1. 8H-ZnS(10-10) surface (P63mc, #186), Zn2S2-terminated, with Zn3S3 beneath, from the bulk band edges: HSE06 ionization potential (IP) 7.0 eV; vs measured: ZnS (phase not stated): ionisation energy 7.5 eV (photothreshold)
2. In3CuP2S2(001) surface (P-4m2, #115), terminated by a half layer of Cu, with S beneath, from the bulk band edges: r²SCAN ionization potential (IP) 5.2 eV
3. Ta2La3N5Se2(101) surface (I4/mmm, #139), terminated by a half layer of La, with N beneath, from the bulk band edges: r²SCAN ionization potential (IP) 3.6 eV
4. Na(H3PO4)(H2PO4) (P21/c), (001) surface, ending in H (out of HO2) over O (out of PO), H, O, P (out of PO), 2 O (out of HO2) and HO2, from the bulk band edges: r²SCAN ionization potential (IP) 7.5 eV
5. BiInPd2Ti2(211) surface (I-42d, #122), TiIn-terminated, with Pd and TiIn beneath, from the bulk band edges: HSE06 ionization potential (IP) 4.5 eV
6. BaBi2F8 (C2/m), (001) surface, ending in BaF2 over F, from the bulk band edges: r²SCAN ionization potential (IP) 6.4 eV
7. YKGeS4(001) surface (P21, #4), K-terminated, with S beneath, from the bulk band edges: r2SCAN+rVV10 ionization potential (IP) 4.4 eV
8. Bi2Mn2Ba(001) surface (I4/mmm, #139), terminated by a half layer of Ba, with Bi beneath, from the bulk band edges: HSE06 ionization potential (IP) 1.9 eV
9. SrMo2O16P4(100) surface (P21/c, #14), O-terminated, with a half layer of O, O, Mo and P beneath, from the bulk band edges: HSE06 ionization potential (IP) 8.7 eV
10. UMnBa2O6(210) surface (Fm-3m, #225), terminated by O (out of Ba2O2), with MnUO3 (out of MnUO4) and Ba2O2 beneath, from the bulk band edges: r2SCAN+U ionization potential (IP) 4.0 eV
11. Ca6Te5Se (C2/m), (010) surface, ending in Ca2Te2 over Ca2TeSe, from the bulk band edges: HSE06 ionization potential (IP) 5.2 eV
12. CrMoF6 (R-3), (01-12) surface, ending in F over 2 F, from the bulk band edges: HSE06 ionization potential (IP) 7.8 eV
13. TaLiO2(10-12) surface (P63/mmc, #194), O-terminated, with Ta beneath, from the bulk band edges: r²SCAN ionization potential (IP) 4.5 eV
14. CeTl2P2S7(001) surface (P21/c, #14), S-terminated, with S and Tl beneath, from the bulk band edges: r2SCAN+rVV10 ionization potential (IP) 5.1 eV
15. Sn2H3CPO3Cl2 (P-1), (01-1) surface, ending in H (out of SnH) over HC (out of HCOCl), Sn, H, O, half a plane of P2O2, OCl (out of HCOCl), Cl, Sn (out of SnH) and SnH, from the bulk band edges: HSE06 ionization potential (IP) 5.9 eV
16. K3HSe2O8 (C2/c), (001) surface, ending in half a plane of K over K and 2 O, from the bulk band edges: r²SCAN ionization potential (IP) 6.0 eV